HSE12 predicts that the (11-20) surface of As2CsKZn2 (P-3m1) (6.3 Å thin film) has a computed E_g^dir of 1.780 eV.